| formula | space group | method | r2SCAN electronic dielectric constant |
|---|---|---|---|
| Y2P4O13 | C2221 | r2SCAN meta-GGA | 2.64 |
| Cl7 Rh1 Se2 | P2<sub>1</sub>/c, #14 | r2SCAN meta-GGA | 4.16 |
| O7 Pa2 Pb2 | Cmmm, #65 | r2SCAN meta-GGA | 5.68 |
| inverse spinel MgIn<sub>2</sub>O<sub>4</sub> | Imma, #74 | r2SCAN meta-GGA | 3.99 |